First-principles data

Crystal; Space group; System; Method; Remark; D(E) averaged from about 0.4 eV below to about 0.4 eV above EF [states/eV per atom]
zirconium titanium nitride (ZrTiN); Cmmm, no. 65; -; r²SCAN; -; 0.506
tantalum carbide (Ta2C); Fd-3m, no. 227; -; r²SCAN; -; 0.648
cobalt telluride (CoTe2); Pnnm, no. 58; Ni dopant on a Co site (Ni_Co), sublattice concentration 1/8; GGA-PBEsol; -; 0.716
Heusler VFe2Al; -; Zn dopant on a Fe site (Zn_Fe), sublattice concentration 1/16; r²SCAN; -; 0.185
HfZrTa2O8; I-4; -; GGA-PBEsol; doubtful; 0.609
Hf4C3N; Pm-3m; P substituting for C, 1 in 12; GGA-PBE; -; 0.198
theta-CuGa2; -; neutral Cu-on-Ga antisite (Cu_Ga), supercell of 24 atoms; LDA; -; 0.275
A15 V3Si; Pm-3n; Mn substituting for V, 1 in 24; r2SCAN+rVV10; -; 1.113